DFT results

PbS (P63mc), -2% biaxial strain in the (0001) plane
functional: rev-vdW-DF2
hole effective mass (harmonic mean over directions): 0.234 m₀
ΔE vs. the undeformed cell: 3.968 meV/atom
average in-plane normal stress (+ tensile, − compressive): -1.060 GPa
expt.: unstrained PbS (Fm-3m): hole mass = 0.1 m_e

LaSn (Cmcm), +1.5% shear strain between [100] and [010]
functional: DFT-PBEsol
calculated band gap Eg: 0.00 eV

C10H12N2 (P21/c, no. 14), at 1.5 gigapascals
functional: rVV10
hole effective mass (harmonic mean over directions): 1.669 m₀

CrPd3 (I4/mmm, no. 139), -2.4% (001) biaxial strain
functional: DFT-PBEsol
cell length a: 3.752 Å
lattice constant c: 15.70 Å
ρ: 11.15 g/cm³
mean nearest-neighbour distance: 2.653 Å
shortest Pd–neighbor distance in the first coordination shell: 2.653 Å
distance from palladium to the furthest atom in its first coordination sphere: 2.729 Å

C2H8ClNOGe (P-1), at 4.5 GPa
functional: r²SCAN+D3(BJ)
atomic volume: 8.6 Å³ per atom

BaLaPd2P2 (P-3m1, no. 164), ε_biax = -3.6% in the (0001) plane, all other strains zero
functional: SevenNet-l3i5 (machine-learned potential)
ΔE vs. the undeformed cell: 45.29 meV/atom
average in-plane normal stress (+ tensile, − compressive): -9.892 GPa

Ag3Au3In2 (C2, no. 5), +1% (001) biaxial strain
functional: DFT-PBEsol
atomic volume: 17.9 Å³ per atom

WPd4 (I4/m, no. 87)
functional: r²SCAN-L
remark: doubtful: the average over energy may be far from the value at the Fermi level itself, and can even change the other way
DOS near EF (about ±0.2 eV): 0.744 states/eV per atom

NbAl2Co (I4/mmm), spins ferromagnetic
functional: DFT-r2SCAN
net spin moment: 0.87 μB per atom

ScNb2In3 (Cmmm, no. 65)
functional: DFT-PBEsol
calculated band gap Eg: 0.00 eV

Cu3AgSn5 (I-4m2, no. 119)
functional: DFT-r2SCAN
remark: doubtful
DOS near EF (about ±0.2 eV): 0.340 states/eV per atom

rhombohedral BiAlO3 (R3c), -1% biaxial strain in the (10-10) plane
functional: MACE-MPA-0 (machine-learned potential)
atomic volume: 11.5 Å³ per atom